reaction CH<sub>2</sub>CHCHCH<sub>2</sub>* + O* → CH<sub>2</sub>CHCCH<sub>2</sub>* + OH* on the Ir(111) surface; rev-vdW-DF2 (remark: a lower path, on which other bonds change too, may exist); transition-state C–H bond length for the bond being broken 1.49 Å; length of the forming H-O bond in the transition state 1.13 Å; ν<sub>imag</sub> of the transition state (magnitude, slab frozen) 928 1/cm; net atomic Bader charges summed over the adsorbate in the transition state -0.75 e; zero-point energy correction to the forward activation energy -0.17 eV
the reaction CH3C(C)CHC(CH2)CH2* → CH3C(C)CC(CH2)CH2* + H* on Ru(10-15); rev-vdW-DF2; transition-state C–H bond length for the bond being broken 1.64 Å; ν<sub>imag</sub> of the transition state (magnitude, slab frozen) 846 1/cm; net atomic Bader charges summed over the adsorbate in the transition state -1.19 e; zero-point energy correction to the forward activation energy -0.19 eV
dissociation of adsorbed CH<sub>3</sub>CH<sub>2</sub>CHCH<sub>2</sub> into adsorbed CH<sub>3</sub>CHCHCH<sub>2</sub> and H on Rh(211); rev-vdW-DF2; transition-state C–H bond length for the bond being broken 1.40 Å; ν<sub>imag</sub> of the transition state (magnitude, slab frozen) 556 1/cm; net atomic Bader charges summed over the adsorbate in the transition state -0.02 e; zero-point energy correction to the forward activation energy -0.11 eV
dissociation of adsorbed CH<sub>2</sub>CH into adsorbed C<sub>2</sub>H<sub>2</sub> and H on Mo(110); rev-vdW-DF2 (remark: the saddle is mainly another motion than the bond's breaking); transition-state C–H bond length for the bond being broken 1.18 Å; ν<sub>imag</sub> of the transition state (magnitude, slab frozen) 152 1/cm; net atomic Bader charges summed over the adsorbate in the transition state -1.03 e; zero-point energy correction to the forward activation energy -0.02 eV